{"compound": "monoclinic GaInAsSb", "space_group": "Pm", "system": "-4.5% equibiaxial strain in (010), other strain components zero", "method": "PBEsol", "mean nearest-neighbor separation [Å]": 2.480, "shortest As–neighbor distance in the first coordination shell [Å]": 2.378, "maximum first-shell As–neighbour separation r_max [Å]": 2.575}
{"compound": "Mg2CdZn5O8", "space_group": "Cm", "system": "+1% biaxial strain in the (001) plane", "method": "HSE06", "calculated VBM–CBM gap [eV]": 2.5}
{"compound": "NaCl-type lanthanum antimonide", "system": "(001)-plane biaxial strain: +1%", "method": "revPBE+D3(BJ)-ATM", "calculated VBM–CBM gap [eV]": 0.0, "expt.": "unstrained LaSb (NaCl type, Fm-3m): band gap = 0 eV (a metal, no gap)"}
{"compound": "Ca3ZnF8", "space_group": "Cmmm", "system": "-3.6% biaxial strain in the (100) plane", "method": "PBE+U", "average electron effective mass [m0]": 0.59}
{"compound": "hexagonal MoSnS4", "space_group": "P-6m2", "method": "LDA", "remark": "doubtful: the cell is unstable against strain in DFT", "stiffness matrix element C11 [GPa]": 200.2, "stiffness matrix element C12 [GPa]": 61.46, "stiffness matrix element C13 [GPa]": 15.37, "stiffness matrix element C33 [GPa]": 60.99, "stiffness matrix element C44 [GPa]": -26.54}
{"compound": "orthorhombic In4AgNi6Pd", "space_group": "Pmm2", "system": "(001)-plane biaxial strain: +0.75%", "method": "PBE", "DOS within ~0.4 eV of EF [states/eV per atom]": 0.754, "strain energy [meV per atom]": 1.062, "average in-plane stress (σxx + σyy)/2 (tensile > 0) [GPa]": 1.216}
{"compound": "HfZrSe4", "space_group": "P21/c", "method": "optB88-vdW", "remark": "doubtful: it includes the strain energy of another functional's geometry", "energy difference ΔE with respect to the R-3m phase [meV per atom]": -210.8}
{"compound": "trigonal Al10WTa", "space_group": "P312", "system": "under uniaxial strain of -2.4% in the [11-20] direction", "method": "r2SCAN", "remark": "doubtful", "DOS within ~0.4 eV of EF [states/eV per atom]": 0.263}
{"compound": "cubic CuCo12Gd", "space_group": "Fm-3c", "method": "PBE+U", "formation enthalpy [eV/atom]": 0.0}
{"compound": "tetragonal CuMo", "space_group": "P4/mmm", "method": "LDA", "calculated VBM–CBM gap [eV]": 0.0}
{"compound": "InGa3Se3S", "space_group": "P3m1", "system": "+4.5% uniaxial strain along [1-100], other dimensions held", "method": "PBE+D3(BJ)", "strain energy [meV per atom]": 12.43, "σ_uniaxial (tensile > 0) [GPa]": 3.427}
{"compound": "monoclinic PtMoS4", "space_group": "P2/m", "method": "r2SCAN", "DOS within ~0.2 eV of EF [states/eV per atom]": 0.527}